First-principles data

crystal & symmetry & case & functional & remark & surface energy [J/m²] \\
\hline
NiFeS4 & P2/m, monoclinic & (110) surface, 10.8 Å film & optB88-vdW & doubtful: it includes the strain energy of another functional's geometry & 0.61 \\
Ti3CrCN3 & Cm & (010) surface, 7.5 Å film & r2SCAN & doubtful: it includes the strain energy of another functional's geometry & 3.19 \\
wurtzite ZnS & P63mc & (11-20) surface, 9.5 Å film & PET-OMAD-S (machine-learned potential) & - & 0.46 \\
Ti3CN2 & P-3m1, trigonal & (10-10) surface, 7.9 Å film & PBE & - & 2.94 \\
IrRu & R-3m, rhombohedral & (11-20) surface, 5.4 Å film & revPBE & doubtful: it includes the strain energy of another functional's geometry & 2.74 \\
PtNiCuZn & Pmm2 & (110) surface, 6.5 Å film & PBE & - & 1.30 \\
Al4AuPd & R-3m, rhombohedral & (11-20) surface, 8.5 Å film & PET-OMAD-S (machine-learned potential) & - & 1.34 \\
AlLaH6 & R-3m, rhombohedral & (11-20) surface, 9.7 Å film & PBE & doubtful: it includes the strain energy of another functional's geometry & 0.42 \\
TiHfSi & Cmcm, orthorhombic & (001) surface, 10.7 Å film & PBE & doubtful: it includes the strain energy of another functional's geometry & 1.50 \\
CoRuSi2 & P21, monoclinic & (100) surface, 4.6 Å film & PBEsol & - & 2.77 \\
AgCuI2 & P3m1 & (11-20) surface, 4.3 Å film & PBE & doubtful: it includes the strain energy of another functional's geometry & 0.08 \\
ReSTe & F-43m, cubic & (001) surface, 5.0 Å film & PET-OMat-S (machine-learned potential) & - & 0.57 \\